First-principles data

1. Na2CdTiO4 [I-4]: MACE-MPA-0 (machine-learned potential) bulk modulus B0 59 GPa
2. TiTaMo₂ [Cmcm, no. 63], (0 0 1)-oriented surface, 9.0-Å-thick slab: WC average DOS within approximately ±0.2 eV of the Fermi level 1.009 states/eV per atom
3. TiCuSb [I4/mmm, no. 139], (0 0 1)-oriented surface, 6.7-Å-thick slab: r2SCAN workfunction 3.7 eV
4. Lu₂PbCl₂ [R-3m, no. 166], two-dimensional crystal, 2-layer: vdW-DF-cx calculated energy gap 0.0 eV
5. Pt₃Au₂Cu₄ [C2/m, no. 12], (1 0 0)-oriented surface, 4.0-Å-thick slab: HSE06 workfunction 4.7 eV
6. CdZn₂O₃ [I-4m2, no. 119], (1 0 0)-oriented surface, 9.9-Å-thick slab: HSE06 surface formation energy 0.9 J/m2
7. MnAu₃Cu₄ [Pmma, no. 51], Fe_Mn defect, on 1 of 4 sublattice sites: PET-OMat-S (machine-learned potential) substitution energy 0.6 eV
8. c-BN, Co_B defect, Co doping level: 12.5%: HSE06 (remark: doubtful) calculated largest gap near EF 1.758 eV; vs lab value: undoped BN (cubic, F-43m): band gap = 6.4 eV
9. BaN₃Cl [P2₁/m, no. 11], (0 1 0)-oriented surface, 6.7-Å-thick slab: HISS electron affinity χ 1.0 eV
10. Ti₄Cu₃O₁₂ [Im-3, no. 204], V_Cu⁰ defect, 38-site supercell, all Δμ = 0 relative to the elemental phases: OFR2 (remark: doubtful: it includes the strain energy of another functional's geometry) ΔEf 3.1 eV
11. Ti₄TaAl₅ [P4/mmm, no. 123], Pb_Al defect (site 2 of 3), on 1 of 20 sublattice sites: r2SCAN lattice parameter along the a axis 2.827 angstrom, unit-cell edge length c 20.47 angstrom, average bond length at the dopant site (12 nearest neighbors) 2.918 angstrom, relative change in volume per atom 1.365 %
12. CaMgGa₂Al [I-4m2, no. 119], (1 0 0)-oriented surface, 6.4-Å-thick slab: HSE06 calculated energy gap 0.0 eV
13. TaSn₂SSe₅ [P3m1, no. 156], Ga_Sn defect (next to 6 Se), on 1 of 8 sublattice sites: HSE06+D3(BJ) average DOS within approximately ±0.4 eV of the Fermi level 0.240 states/eV per atom
14. LaRhAl₅ [P4/mmm, no. 123], Hᵢ⁰ defect, cell size N_atoms = 28: r2SCAN largest host-atom relaxation distance 0.275 angstrom
15. TaSn2S3Se3 [P3m1]: HSE06+D3(BJ) average DOS within approximately ±0.4 eV of the Fermi level 0.179 states/eV per atom, isotropic shear modulus μ (Hill approximation) 30.30 GPa, aggregate Young's modulus Y (VRH) 74.87 GPa, elastic constant C11 146.5 GPa, elastic constant C12 40.48 GPa, elastic constant C13 15.94 GPa
16. K₄InBr₂Cl₃ [C2/m, no. 12]: vdW-DF2 hole effective mass (harmonic mean over directions) 1.125 mₑ
17. BaIrSbO₆ [P312, no. 149]: MACE-MPA-0 (machine-learned potential) elastic constant C44 30.59 GPa, ν (Hill average) 0.330, polycrystalline longitudinal sound velocity 4.460 km s⁻¹, S-wave velocity of the polycrystalline material 2.248 km s⁻¹, θD from elastic constants 296.4 K
18. Al4NP3 [R3m], (11-20) surface, 5.5 Å film: LDA (remark: doubtful: it includes the strain energy of another functional's geometry) surface formation energy 0.9 J/m2
19. Ba2RaAl3Si3H3 [R3]: r2SCAN enthalpy of formation -0.5 eV per atom
20. La₂PtGa [P2₁/m, no. 11], (0 1 0)-oriented surface, 6.5-Å-thick slab: PBEsol average DOS within approximately ±0.2 eV of the Fermi level 1.159 states/eV per atom
21. MoTe₂, Cr_Mo defect in a sheet, on 1 of 12 sublattice sites: rev-vdW-DF2 electron affinity χ 4.1 eV
22. ordered In₀.₈Ga₀.₂P₀.₂As₀.₈ [Cm, no. 8], (0 1 0)-oriented surface, 6.3-Å-thick slab: HISS (remark: doubtful: it includes the strain energy of another functional's geometry) surface formation energy 0.7 J/m2
23. ordered Ba₀.₅Sr₀.₅InAlTe₄ [P422, no. 89]: PBEsol hole effective mass (harmonic mean over directions) 0.620 mₑ, BaInAlTe₄–SrInAlTe₄ mixing energy (P4/nbm endmembers as reference) 0.475 meV per atom
24. CuBiMo2O8 [P1], neutral Bi-on-Mo antisite (5-fold site), 36-atom cell, from the pure elements: r2SCAN (remark: doubtful) ΔEf 4.1 eV